DFT results

Crystal & Space group & Method & Remark & ΔE$_{mix}$ vs. Pmmm Fe$_4$PdNi$_5$ and Pmmm Mn$_4$PdNi$_5$ [meV/atom] \\
\hline
orthorhombic Ni$_5$PdFe$_2$Mn$_2$ & Pmmm & BEEF-vdW & doubtful: the cell and its end members may not have kept one structure & 16.67 \\